formula & case & functional & remark & net atomic charge on the attacked Si (Bader) [e] & AIM charge on the departing oxygen atom [e] & AIM charge on the oxygen atom from the reactant molecule [e] & net Bader charge on the transferring H [e] \\
\hline
regular-density glassy SiO$_2$ (structure created by bond switching) & reaction Si-O + H2O → Si-OH + H-O of one molecule with one Si-O bond, reactant geometry with the molecule by one typical bond, r(Si–O) = 1.6 Å, θ(Si–O–Si) = 156°, CN(attacked Si) = 4 O, CN(leaving O) = 2 Si & r2SCAN+rVV10 & the glass is a bond-switching model & 3.27 & -1.63 & -1.27 & 0.63 \\